DFT results

GeSi2 [C2/m], +1.5% biaxial strain in the (001) plane by DFT (PBEsol) → longest distance from Ge to its first shell of neighbours 2.485 Å, strain normal to the (001) plane -0.946 %
GeSi3 [Fmm2] by DFT (PBE) → longest distance from Ge to its first shell of neighbours 2.456 Å
Si3Ge3N8 [Pm], +1% biaxial strain in the (001) plane by DFT (PBE) → longest distance from Ge to its first shell of neighbours 1.876 Å, strain normal to the (001) plane -0.728 %
Si5C4Ge [Imm2] by DFT (r2SCAN) → longest distance from Ge to its first shell of neighbours 2.291 Å
GeSi3O8 [Pmmm], -0.5% uniaxial strain along [001] by DFT (PBEsol) → longest distance from Ge to its first shell of neighbours 1.881 Å, mean transverse strain 0.049 %
Sn3GeSe8 [P2/m], -1% uniaxial strain along [100] by PBE+D3(BJ) → longest distance from Ge to its first shell of neighbours 2.632 Å, mean transverse strain 0.324 %
HfSi5C4Ge2 [Pmm2], +0.8% biaxial strain in the (100) plane by DFT (PBE) → longest distance from Ge to its first shell of neighbours 2.421 Å, strain normal to the (100) plane -0.477 %
SnGeO4 [Cmmm] by DFT (PBEsol) → longest distance from Ge to its first shell of neighbours 1.945 Å
SnSiGe2 [Pmm2], at 1 GPa by DFT (PBE) → longest distance from Ge to its first shell of neighbours 2.629 Å, change in volume -1.793 %
Pt3GeSi [Cmcm], -2% biaxial strain in the (001) plane by DFT (r2SCAN) → longest distance from Ge to its first shell of neighbours 2.603 Å, strain normal to the (001) plane 2.522 %
Ge7Si5 [Cm], -2.4% biaxial strain in the (001) plane by DFT (PBEsol) → longest distance from Ge to its first shell of neighbours 2.450 Å, strain normal to the (001) plane 1.589 %
Ge5Si11 [Pm], -0.5% biaxial strain in the (001) plane by DFT (r2SCAN) → longest distance from Ge to its first shell of neighbours 2.417 Å, strain normal to the (001) plane 0.171 %
Sn3GeO4 [C2/m], at 3 GPa by rev-vdW-DF2 → longest distance from Ge to its first shell of neighbours 1.925 Å, change in volume -8.778 %
Si5Ge2CSn2 [Imm2], at 6 GPa by DFT (PBEsol) → longest distance from Ge to its first shell of neighbours 2.382 Å, change in volume -6.117 %
Pt2PdNiGe4 [Pm], at 1.5 GPa by DFT (PBE) → longest distance from Ge to its first shell of neighbours 2.924 Å, change in volume -1.074 %
PdNiGeSi [Pmn21], -0.8% biaxial strain in the (001) plane by DFT (PBEsol) → longest distance from Ge to its first shell of neighbours 2.772 Å, strain normal to the (001) plane 0.868 %
Pt2GeSi [Pmn21], -0.75% uniaxial strain along [010] by DFT (PBEsol) → longest distance from Ge to its first shell of neighbours 2.944 Å, mean transverse strain 0.268 %
Ge2Sb2Te5 [Cm], -2% biaxial strain in the (001) plane by DFT (PBEsol) → longest distance from Ge to its first shell of neighbours 3.203 Å, strain normal to the (001) plane 0.937 %
CoPdNi2Ge4 [Pm], -3.6% biaxial strain in the (001) plane by DFT (PBEsol) → longest distance from Ge to its first shell of neighbours 2.709 Å, strain normal to the (001) plane 4.459 %
HfGeSi2O8 [Pmmm], +2.4% uniaxial strain along [100] by DFT (PBE) → longest distance from Ge to its first shell of neighbours 1.966 Å, mean transverse strain -0.813 %
SnGeSi4 [Imm2], +1% biaxial strain in the (001) plane by DFT (PBEsol) → longest distance from Ge to its first shell of neighbours 2.431 Å, strain normal to the (001) plane -0.838 %
MnP-type platinum monogermanide [Pnma] by DFT (LDA) → longest distance from Ge to its first shell of neighbours 2.644 Å
Ge2SiN4 [P21/m], +0.8% biaxial strain in the (001) plane by DFT (LDA) → longest distance from Ge to its first shell of neighbours 1.850 Å, strain normal to the (001) plane -0.630 %
Li4MgZnSiGeO8 [Pm], at 3 GPa by DFT (PBEsol) → longest distance from Ge to its first shell of neighbours 1.769 Å, change in volume -3.066 %
Ni2GeSi [Pmn21], -1% biaxial strain in the (001) plane by DFT (PBEsol) → longest distance from Ge to its first shell of neighbours 2.718 Å, strain normal to the (001) plane 1.129 %
Pt4GeSi3 [Pm], -2.4% uniaxial strain along [100] by DFT (PBEsol) → longest distance from Ge to its first shell of neighbours 2.893 Å, mean transverse strain 0.822 %
CrGeTe2 [Pnnm], +0.8% biaxial strain in the (001) plane by DFT (PBE) → longest distance from Ge to its first shell of neighbours 2.995 Å, strain normal to the (001) plane -0.749 %
Zn2SnGeN4 [Pc], +2% uniaxial strain along [100] by DFT (PBEsol) → longest distance from Ge to its first shell of neighbours 1.906 Å, mean transverse strain -0.433 %
Sn3PbGe4Si4 [Cm], +1% uniaxial strain along [010] by DFT (r2SCAN) → longest distance from Ge to its first shell of neighbours 2.663 Å, mean transverse strain -0.206 %
FeGeSi [Fmmm] by DFT (PBEsol) → longest distance from Ge to its first shell of neighbours 3.047 Å
CoNi3Ge2Si2 [Pm], +1.2% biaxial strain in the (001) plane by DFT (PBEsol) → longest distance from Ge to its first shell of neighbours 2.796 Å, strain normal to the (001) plane -1.181 %
Ge2HfSiN4O2 [P1], +2% uniaxial strain along [010] by DFT (PBE) → longest distance from Ge to its first shell of neighbours 1.894 Å, mean transverse strain -0.637 %